Computed values

[DFT (PBEsol)] Al4 As2 P1 Sb1 (#82) (remark: doubtful): mean electronic relative permittivity = 10.04, long-wavelength refractive index (mean over directions) = 3.169